Simulation summary

We ran DFT (r2SCAN) on neutral Sn_Ni in Ni₂AuSn₄ (R3̄m) (28-atom simulation cell) and found that its near-Fermi-level density of states (DOS, window half-width ≈ 0.4 eV) is 0.354 states/eV per atom.
When Y₂Ir₃GaSi₄ (C222) is calculated with TM, the near-Fermi-level density of states (DOS, window half-width ≈ 0.4 eV) is 0.481 states/eV per atom.
We ran hybrid DFT (HSE06) on Ti₃WGe₄Si₄ (P2) and found that its near-Fermi-level density of states (DOS, window half-width ≈ 0.4 eV) is 0.290 states/eV per atom.
We ran rMGGAC on C substituting for N (site 5 of 8) in W2Mo5CrN8 (P3m1) (12.5% C) and found that its near-Fermi-level density of states (DOS, window half-width ≈ 0.4 eV) is 0.433 states/eV per atom.
When neutral Sc_In (site 3 of 3) in Sc₃In₅ (Cmmm) (32-atom simulation cell) is calculated with SCAN+rVV10, the near-Fermi-level density of states (DOS, window half-width ≈ 0.4 eV) is 0.636 states/eV per atom.
When Re_Sc in rock-salt ScSe (Fm3̄m) (6.25% Re substitution) is calculated with DFT (LDA), the near-Fermi-level density of states (DOS, window half-width ≈ 0.4 eV) is 0.594 states/eV per atom.
We ran BEEF-vdW on WSi5C6 (P2) and found that its near-Fermi-level density of states (DOS, window half-width ≈ 0.4 eV) is 0.397 states/eV per atom.
When neutral V_Sr in SrCu₂Al₃ (Cmcm) (24-atom simulation cell) is calculated with DFT (r2SCAN), the near-Fermi-level density of states (DOS, window half-width ≈ 0.4 eV) is 0.299 states/eV per atom.